ScRh3(111)/GaPO4(0001) stack
functional: r²SCAN+rVV10
shortest distance across: 2.07 Å
interface dipole: -0.54 eV